Compound	Space group	Case	Method	Remark	⁹¹Zr hyperfine interaction tensor eigenvalue closest to zero [MHz]	⁹¹Zr principal hyperfine coupling constant of intermediate magnitude [MHz]	Largest-magnitude principal value of the ⁹¹Zr hyperfine tensor [MHz]
monoclinic ZrO2	P21/c	Sr on Zr's site next to Ta on Zr's site, charge 0, spin 1/2, about C1 symmetry, nucleus: Zr with 7 O at 2.04 to 2.31 Å, 3.91 Å from the atom with the most spin	HSE06	this charge is never the stable one; the isotropic part is numerically unsure by about 3 MHz; the isotropic part lacks core polarization	-3.71	-3.81	-14.2
HfZrO₄	Pc, monoclinic	Y_Hf–W_Hf center, polar orthorhombic phase, Hf and Zr in alternate (001) planes, charge 0, spin 1/2, about C1 symmetry, nucleus: Zr with 7 O at 2.03 to 2.27 Å, 3.49 Å from the atom with the most spin	HSE06	hardly checked against measurements for such a metal; the isotropic part is numerically unsure by about 3 MHz; the isotropic part lacks core polarization	-7.32	-8.01	-8.67